First-principles data

[r²SCAN+rVV10] BF3 on a free-standing graphene monolayer, undissociated, 0.77 molecules/nm²: closest-contact distance between adsorbate B and surface C atoms not bonded to each other = 2.98 Å, maximum change in B–F bond length upon adsorption = 0.002 Å